Task: estimate the rSCAN result for ScInGa2Al4P8 (Pm) (remark: doubtful: it includes the strain energy of another functional's geometry).
Answer: formation energy referenced to the Pm phases of InGaAl$_{2}$P$_{4}$ and ScGaAl$_{2}$P$_{4}$ -0.190 meV per atom